DFT results

aqueous [Ti(C6H4O2)2(OH)2]²⁻, distorted octahedral, singlet, ligand bound by 4 phenolic O; ligand, in any protonation state: catecholate
functional: ωB97M-V/SMD//B3LYP-D4 with no outer waters
IAO partial charge of Ti: 1.46 e
mean intrinsic atomic orbital charge per catecholate ligand: -1.23 e
mean IAO fragment charge per hydroxido ligand: -0.50 e
intrinsic atomic orbital (IAO) charge of the most positive hydrogen: 0.388 e